First-principles data

WN (Pm-3m), Mn on W's site
functional: optB86b-vdW on r2SCAN geometries
remark: not checked against measurements
heat of solution of manganese (references: bulk Mn and bulk W): 0.88 eV